DFT results

We ran GGA-PBEsol on the (100) facet of GaLa3C [Pnma, orthorhombic] and found that its work function is 2.19 eV.
When the (01-13) facet of Bi3Cu4Y5 [P-3m1, trigonal] is calculated with r²SCAN, the work function is 3.69 eV.
When the (01-14) surface of Tb4Zr2N5 [P-3m1] is calculated with r²SCAN, the work function is 2.44 eV.
When the (102) facet of Mn5SiB2 [I4/mcm, tetragonal] is calculated with r²SCAN, the work function is 4.37 eV.
When the (041) facet of ReErHoB6 [Pbam, orthorhombic] is calculated with r2SCAN+rVV10, the work function is 3.95 eV.
When the (001) facet of ThSrSb [P4/nmm, tetragonal] is calculated with r2SCAN+rVV10, the work function is 1.76 eV.
When the (101) facet of Cu2Ca2Si [I4/mmm, tetragonal] is calculated with r²SCAN, the work function is 2.93 eV.
When the (010) facet of iridium diarsenide [Fdd2, orthorhombic] is calculated with r²SCAN, the work function is 5.10 eV.
When the (010) facet of IrY2LaN [Cmcm, orthorhombic] is calculated with r²SCAN, the work function is 3.08 eV.
When the (110) surface of CuMnS2 [C2/m] is calculated with r²SCAN, the work function is 5.07 eV.
When the (111) facet of Sc2AsP [P4/nmm, tetragonal] is calculated with r²SCAN, the work function is 4.37 eV.
When the (112) facet of Al3VZr2 [Cmcm, orthorhombic] is calculated with r²SCAN, the work function is 3.69 eV.
We ran r2SCAN+rVV10 on the (001) facet of Hf4NiTe3 [P4/nmm, tetragonal] (spin-unpolarized) and found that its work function is 4.09 eV.
We ran r2SCAN+rVV10 on the (10-12) surface of Ge2Te3 [P-31m] and found that its work function is 4.80 eV.
When the (010) facet of Sn4In2CuCo [C2/m, monoclinic] (spin-unpolarized) is calculated with r²SCAN, the work function is 4.29 eV.
We ran r²SCAN on the (001) facet of Rh3PbO6 [Cmcm, orthorhombic] and found that its work function is 3.92 eV.
When the (0001) facet of Hf2CBi2 [R-3m, rhombohedral] is calculated with vdW-DF-cx, the work function is 4.11 eV.
When the (101) surface of NaLi5Ni6Sn6 [P21/m] (no spin) is calculated with r²SCAN, the work function is 3.31 eV.
We ran r²SCAN on the (13-1) surface of Ti4N5 [P-1] and found that its work function is 3.76 eV.
We ran r²SCAN on the (113) facet of Bi4Pb3Pt3 [P4/m, tetragonal] and found that its work function is 4.05 eV.
We ran r²SCAN on the (10-14) facet of BiSn2Sr [R-3m, rhombohedral] and found that its work function is 3.87 eV.
We ran r²SCAN on the (20-1) surface of ZrP2 [C2/m] and found that its work function is 4.16 eV.
When the (10-11) surface of Y2Ru3Ir [R-3m] is calculated with r²SCAN, the work function is 2.81 eV.
We ran DFT-LDA on the (103) surface of La4Os [I41/amd] and found that its work function is 2.79 eV.